At the HSE06 level, K$_{3}$CdNi$_{2}$F$_{9}$ (space group P$\bar{3}$m1) shows a calculated minimum direct band gap of 5.94 eV.